Relaxed structures from a DFT study of Sn on In's site near the interface of amorphous HfO2 on amorphous In3GaZn2O8

They can include metastable forms and reference structures, such as a clean host or a free molecule. Learned potentials proposed many of the starting structures, and made any amorphous part.

A periodic cell (Ga20Hf80In59O320SnZn40, charge +1), relaxed in HSE06:
520
Lattice="11 11 0 -11 11 0 0 0 26.6804" pbc="T T T"
O 4.348 5.789 0.332
In 1.725 9.247 0.268
O 4.348 16.792 0.325
In 1.718 20.238 0.255
O 5.053 11.04 0.542
O -5.973 11.056 0.534
O -7.521 8.297 0.718
O 3.486 8.296 0.726
Ga 0.841 4.065 0.769
Ga 0.84 15.082 0.757
O -0.478 5.397 0.927
O -0.475 16.411 0.93
In -1.342 1.822 0.962
In -1.351 12.828 0.954
O 0.412 7.792 1.123
Zn -5.903 12.906 1.113
Zn 5.077 12.898 1.116
O 0.4 18.813 1.137
O -3.966 5.318 1.43
Zn -4.095 7.4 1.42
Zn 6.908 7.395 1.42
O -3.957 16.315 1.429
O -3.584 9.686 1.48
O 7.44 9.688 1.478
O -2.14 7.364 1.576
O -2.141 18.366 1.575
In -1.385 9.405 1.793
In -9.037 11.952 1.837
In -1.386 20.408 1.791
In -6.13 9.534 1.946
O 0.708 10.22 1.903
In 1.918 11.946 1.932
O 0.617 13.593 1.917
O 0.703 21.252 1.89
O 0.628 2.573 1.951
O 1.949 5.069 1.966
In 4.866 9.532 1.968
O 1.948 16.08 1.967
In 3.669 6.543 2.109
In 3.66 17.542 2.101
In -2.1 5.277 2.346
Zn -3.781 11.431 2.306
Zn 7.221 11.431 2.299
Ga 0.737 6.462 2.399
O 3.573 13.16 2.446
Zn 5.94 15.144 2.448
In -2.094 16.282 2.357
Ga 0.732 17.467 2.403
O -1.76 11.416 2.483
O 9.249 11.426 2.505
O -7.418 13.162 2.456
O -4.53 13.306 2.512
O 6.463 13.301 2.522
Zn -5.048 15.151 2.457
O -1.803 3.221 2.78
O -5.623 7.645 2.757
O 5.39 7.64 2.765
O -1.811 14.221 2.771
O -7.888 10.425 2.903
O 3.124 10.415 2.931
Zn 3.03 3.841 3.26
O 2.118 7.363 3.27
Zn 3.027 14.832 3.267
O 2.115 18.374 3.271
O 4.614 5.054 3.448
O 4.607 16.055 3.442
O -5.254 10.738 3.563
O 5.782 10.722 3.569
O -0.498 5.961 3.659
In 1.533 9.259 3.692
O -0.507 17.001 3.665
In 1.52 20.269 3.654
O -0.748 9.099 3.883
Zn -6.835 11.842 3.863
Zn 4.213 11.852 3.861
O -0.744 20.124 3.894
In 0.011 3.418 4.02
Zn -3.214 13.453 3.974
Zn 7.785 13.458 3.979
In 0.011 14.339 4.005
O -3.109 5.642 4.236
O -3.107 16.641 4.242
O 0.655 12.276 4.318
O 0.647 1.331 4.483
In -1.068 11.118 4.524
In 9.931 11.127 4.533
In -5.252 6.599 4.654
In 5.763 6.601 4.668
In -1.778 7.394 4.659
In -1.773 18.403 4.67
O 1.865 4.021 4.752
O 1.849 14.999 4.751
O -3.736 8.11 4.861
O 7.278 8.116 4.893
O -2.999 11.689 4.941
O 8.02 11.7 4.973
In -4.381 9.949 5.308
In 6.632 9.957 5.345
O -7.652 12.238 5.548
O 3.456 12.308 5.521
O -1.22 3.701 5.638
O -1.207 14.67 5.633
O 3.824 6.925 5.675
O 1.835 9.312 5.745
O -9.173 9.404 5.716
O -3.945 14.104 5.683
O 7.051 14.112 5.686
O 3.791 17.921 5.659
Ga -2.911 15.661 5.849
Ga -2.932 4.678 5.854
In 2.596 5.281 6.222
In 2.583 16.261 6.217
O -4.703 5.536 6.343
O -6.283 9.7 6.319
Sn -9.505 12.008 6.31
In 1.513 12.081 6.261
O 4.746 9.711 6.352
O -4.682 16.527 6.352
O -1.116 7.898 6.546
Ga -7.689 8.483 6.48
Ga 3.341 8.481 6.521
O -0.375 11.003 6.53
O 10.704 10.998 6.57
O -1.096 18.904 6.559
Ga 4.242 11.405 6.933
In -3.402 12.432 6.948
Zn -5.495 14.619 6.869
Zn 5.487 14.608 6.874
Zn 0.297 9.147 6.973
Ga -6.753 11.364 6.962
In 7.595 12.459 6.967
Zn 0.352 20.082 7.013
O -3.602 10.373 7.192
O 7.47 10.38 7.228
O -5.479 12.577 7.376
O 5.548 12.581 7.408
O 3.834 4.279 7.486
O -2.212 5.294 7.466
O 1.006 5.506 7.479
O 3.823 15.28 7.498
O -2.192 16.288 7.455
O 0.997 16.487 7.477
In -0.436 3.966 7.64
In -0.439 14.941 7.66
O 0.945 2.279 7.779
Ga -1.871 7.031 7.938
O -8.355 11.221 7.858
O 2.719 11.265 7.924
O 0.833 13.22 7.919
Ga -1.858 18.016 7.942
O -1.877 2.27 8.046
O -1.94 13.294 8.066
Zn -4.658 6.057 8.168
O 2.805 8.101 8.245
Zn -4.647 17.042 8.176
O 2.695 19.125 8.181
In 10.153 11.461 8.603
In -0.715 11.559 8.566
O 7.532 7.536 8.733
O -3.482 7.553 8.728
O -4.679 15.061 8.808
O 6.328 15.086 8.798
O 0.458 9.744 8.861
O 0.413 20.73 8.883
Zn 1.459 6.711 8.976
Zn 1.45 17.676 8.982
In 6.993 9.618 9.083
In -3.993 9.661 9.07
O -0.61 7.006 9.286
O -0.604 17.988 9.297
Zn -5.591 12.333 9.42
Zn 5.429 12.325 9.43
Zn -8.94 12.948 9.377
Zn 2.12 12.912 9.36
In 4.289 4.454 9.537
In 2.584 9.764 9.534
O -6.036 10.396 9.519
In 4.296 15.46 9.548
In -8.447 9.73 9.56
O 5.029 10.395 9.575
In -2.977 3.377 9.739
O -1.983 10.026 9.722
O -3.728 12.227 9.708
O 7.306 12.297 9.709
In -2.989 14.34 9.745
O -0.966 4.216 9.771
O -5.753 6.418 9.829
O 5.26 6.4 9.829
O 8.981 10.015 9.771
O -0.977 15.208 9.789
O -7.055 13.441 9.861
O 3.977 13.449 9.885
O 2.647 5.642 10.239
O 2.645 16.647 10.248
Ga -0.52 8.788 10.256
Ga -0.53 19.756 10.286
O -0.6 1.186 10.503
O -0.591 12.175 10.519
O 1.305 8.019 10.705
O -8.728 11.434 10.706
O 2.305 11.431 10.744
O 1.312 19.027 10.711
Ga -1.211 5.893 10.768
Ga -1.218 16.869 10.78
In 6.987 7.022 11.002
In -4.006 7.051 10.972
O -3.001 5.259 11.146
In 3.765 7.161 11.133
O -4.393 9.07 11.118
O 1.62 2.954 11.153
O 6.618 9.035 11.159
In -2.495 11.559 11.241
O 1.638 13.946 11.182
O -3.006 16.241 11.164
In 3.769 18.151 11.172
O -1.861 7.652 11.323
In 8.481 11.6 11.27
O -1.851 18.634 11.332
O -7.442 9.133 11.512
O 3.56 9.13 11.518
Ga -5.864 10.127 11.509
Ga 5.151 10.111 11.544
In -0.41 3.016 11.589
In -0.402 14.003 11.58
O -2.498 2.711 11.77
Zn -10.272 11.365 11.841
O -2.503 13.68 11.759
Zn 0.746 11.368 11.85
In -7.46 12.904 11.906
In 3.555 12.907 11.92
O 4.023 4.045 12.098
In 2.014 4.77 12.093
O -0.214 9.672 12.08
O 4.037 15.064 12.102
In 2.019 15.762 12.105
O -0.22 20.665 12.086
O -0.142 5.215 12.154
O -5.602 11.873 12.188
O 5.423 11.872 12.21
O -0.138 16.209 12.166
O -5.585 6.738 12.548
O 5.388 6.727 12.546
In 1.309 8.306 12.778
In 1.298 19.302 12.793
Zn -2.968 4.216 12.904
Zn -2.968 15.179 12.907
O -2.967 10.678 13.011
O 8.038 10.684 13.025
O -0.189 1.501 13.15
In -1.886 8.786 13.085
O 2.602 17.587 13.146
In -1.902 19.783 13.086
O 2.587 6.578 13.153
O -0.177 12.505 13.159
Ga 4.952 5.073 13.269
Ga 4.967 16.086 13.275
O -8.402 11.991 13.538
O 2.62 12.005 13.563
O 5.191 9.849 13.664
O -5.81 9.854 13.655
O -0.311 7.473 13.849
O -4.626 15.078 13.794
O 6.383 15.085 13.802
O 1.221 3.914 13.928
O -0.321 18.47 13.855
Zn 5.854 8.037 13.979
Zn -5.133 8.052 13.981
O 1.23 14.925 13.951
O -3.276 7.743 14.106
O 7.713 7.726 14.096
Hf -4.645 11.406 14.206
Hf 6.35 11.409 14.218
Zn -7.634 10.364 14.326
Zn 3.364 10.363 14.335
O -1.811 4.589 14.412
Hf -0.035 5.566 14.366
O -1.816 15.576 14.415
Hf -0.044 16.56 14.372
O 2.231 8.759 14.635
O 2.229 19.76 14.64
Hf 1.187 2.019 14.682
Zn -1.206 11.733 14.711
Zn 9.785 11.731 14.71
Hf 1.195 13.025 14.687
O 4.309 5.294 15.004
O 4.313 16.302 15.008
O -5.795 12.917 15.09
O 5.207 12.923 15.1
Hf 3.124 6.994 15.341
Hf 3.129 17.999 15.349
O 0.497 10.949 15.393
O -10.507 10.951 15.389
O -2.926 11.452 15.379
O 8.069 11.451 15.389
Zn -2.713 6.721 15.578
Zn -2.721 17.715 15.577
O -0.556 2.444 15.656
O -6.111 7.98 15.672
O 4.885 7.971 15.675
O -0.551 13.441 15.666
O 1.48 5.898 15.808
Hf -5.182 14.895 15.772
Hf 5.82 14.897 15.778
O 1.476 16.915 15.808
O -0.994 5.948 16.245
O -5.133 10.762 16.178
O 5.857 10.761 16.183
O -8.54 13.374 16.223
O 2.464 13.374 16.235
O -1.002 16.943 16.248
O -7.881 10.716 16.281
O 3.119 10.712 16.291
Hf -1.747 3.866 16.437
O -4.047 5.449 16.389
O -3.52 13.805 16.386
O 7.482 13.808 16.389
Hf -1.748 14.858 16.442
O -4.054 16.447 16.389
Hf -9.63 9.739 16.681
Hf 1.371 9.737 16.686
Hf -6.657 12.208 16.845
Hf 4.339 12.21 16.851
O -3.358 7.938 17.071
O 7.639 7.939 17.067
O 2.467 7.824 17.244
Hf -5.187 8.935 17.202
Hf 5.809 8.932 17.202
Hf -3.215 11.919 17.313
Hf 7.785 11.922 17.32
O -6.339 14.388 17.338
O 4.663 14.394 17.346
O 2.476 18.832 17.251
O -0.208 8.291 17.385
O -0.207 19.292 17.381
O 0.14 4.118 17.594
Hf 0.646 6.416 17.633
O 0.141 15.121 17.598
Hf 0.642 17.416 17.636
O -1.53 10.693 17.67
O 9.47 10.694 17.67
Hf 2.02 3.32 17.904
Hf 2.021 14.321 17.912
O -1.751 2.09 18.241
O -2.36 4.666 18.218
O -1.752 13.09 18.238
O -2.364 15.663 18.22
Hf -1.957 8.816 18.35
O -5.054 12.273 18.322
O 5.945 12.273 18.326
Hf -1.959 19.816 18.346
Hf -3.916 6.027 18.354
O -5.69 7.395 18.433
O 5.31 7.396 18.437
Hf -3.919 17.024 18.353
O -6.502 9.902 18.525
O 4.497 9.9 18.53
O -3.779 10.03 18.522
O 7.22 10.028 18.522
O -9.711 10.682 18.472
O 1.289 10.68 18.478
O 2.184 5.187 18.706
O -7.637 12.891 18.675
O 3.365 12.894 18.683
O 2.183 16.193 18.706
O 0.9 2.146 19.124
O 0.9 13.145 19.127
Hf -0.512 0.578 19.228
Hf -0.512 11.578 19.229
O -5.02 15.809 19.328
O 5.983 15.812 19.332
Hf -0.942 3.691 19.433
Hf -7.367 8.158 19.406
Hf 3.638 8.158 19.417
Hf -5.757 13.997 19.447
Hf -0.944 14.69 19.435
O -0.303 5.894 19.504
O -2.649 7.197 19.504
Hf 5.245 14 19.45
O -0.307 16.893 19.506
O -2.651 18.197 19.501
O 1.528 7.74 19.764
O 1.521 18.739 19.758
O -0.976 9.5 20.002
Hf -5.101 10.704 20.031
Hf 5.897 10.704 20.032
O -0.976 20.499 19.998
Hf -8.501 11.689 20.091
Hf 2.5 11.69 20.096
O -4.173 13.444 20.515
O 6.83 13.446 20.517
Hf 1.541 5.795 20.633
Hf 1.538 16.796 20.633
O -1.166 1.957 20.702
O -2.276 4.512 20.735
O 3.64 6.558 20.66
O -6.482 12.045 20.723
O 4.519 12.043 20.731
O -1.165 12.957 20.702
O -2.278 15.513 20.737
O 3.637 17.566 20.66
O -8.279 9.732 20.751
O 2.723 9.735 20.758
O -5.931 9.034 20.904
O 5.069 9.033 20.912
O 0.492 4.008 21.032
O -10.361 11.202 21
O 0.64 11.203 21.005
O 0.493 15.007 21.033
Hf -1.686 6.353 21.139
Hf -1.691 17.355 21.139
Hf 0.715 9.09 21.196
O -6.69 14.695 21.157
O 4.308 14.695 21.157
Hf 0.713 20.089 21.193
O -3.68 10.636 21.39
O 7.32 10.639 21.387
O -8.694 12.937 21.719
O 2.307 12.937 21.724
O 0.119 6.994 21.883
O 0.116 17.994 21.882
Hf -3.51 14.495 21.997
Hf 7.494 14.496 21.998
Hf 0.322 2.163 22.073
O -2.942 7.617 22.106
Hf 0.323 13.162 22.077
O -2.948 18.618 22.105
Hf 4.401 5.499 22.238
Hf 4.402 16.498 22.232
O -4.579 5.218 22.395
O -4.581 16.218 22.396
O 2.265 5.644 22.537
O 2.265 16.644 22.535
Hf -7.093 9.15 22.6
Hf 3.908 9.155 22.61
Hf -2.778 9.53 22.669
Hf 8.216 9.531 22.669
Hf -6.839 13.159 22.652
Hf 4.162 13.158 22.659
O 1.971 8.575 22.832
O -0.763 9.413 22.802
O 1.969 19.573 22.828
O -0.768 20.412 22.801
O -2.128 5.369 23.082
O -6.776 11.045 23.118
O 4.22 11.049 23.132
O -2.131 16.374 23.083
O -2.099 2.628 23.285
O -6.198 7.383 23.274
O 4.797 7.384 23.278
O -4.799 13.366 23.265
O 6.203 13.369 23.267
O -2.099 13.625 23.277
O 4.043 4.057 23.646
O 4.046 15.059 23.642
O 0.599 0.69 23.713
O 0.609 11.69 23.724
O 0.428 3.264 23.819
Hf -3.717 6.591 23.803
Hf 1.361 6.875 23.822
O 0.43 14.259 23.819
Hf -3.721 17.594 23.804
Hf 1.357 17.873 23.819
O -3.699 8.649 24.273
O 7.291 8.654 24.272
O -2.37 10.918 24.255
O 8.625 10.921 24.254
Hf -1.277 4.23 24.558
O -7.787 12.831 24.556
O 3.218 12.837 24.569
Hf -1.273 15.225 24.551
Hf -0.471 10.261 24.69
Hf -3.451 12.711 24.674
Hf 7.548 12.713 24.679
Hf -0.479 21.261 24.686
O -7.241 9.217 24.847
O -0.05 5.921 24.914
O 3.759 9.218 24.857
O -4.846 11.198 24.948
O -0.054 16.921 24.916
O -5.226 5.82 25.006
O 5.771 5.821 25.008
O 6.15 11.208 24.955
O 2.82 17.323 25.045
O 2.822 6.317 25.05
Hf 1.175 1.919 25.242
O 0.598 8.517 25.247
O 0.593 19.514 25.243
Hf -6.854 11.131 25.255
Hf 4.141 11.134 25.275
Hf 1.179 12.917 25.26
O -2.95 3.516 25.494
O -2.564 6.249 25.487
O -2.953 14.517 25.483
O -2.57 17.262 25.489
Hf 3.854 4.353 25.612
Hf -6.496 7.407 25.584
Hf 4.504 7.407 25.594
Hf 3.857 15.352 25.608
Hf -3.682 9.903 26.076
Hf 7.311 9.906 26.081
O -0.138 0.59 26.188
O -0.389 3.134 26.224
O -1.686 9.162 26.229
O -0.141 11.587 26.194
O -0.397 14.14 26.216
O -1.688 20.166 26.222
O 2.181 3.499 26.302
Zn -4.233 4.695 26.308
O 2.171 14.526 26.282
Zn -4.232 15.694 26.307
Hf -0.956 7.12 26.365
O -5.724 14.206 26.405
O 5.273 14.206 26.415
Hf -0.964 18.122 26.365
O -8.617 11.288 26.48
O 2.389 11.303 26.512
O -4.951 8.326 26.562
O 6.054 8.322 26.567
O -3.036 11.973 26.632
O 7.973 11.974 26.638
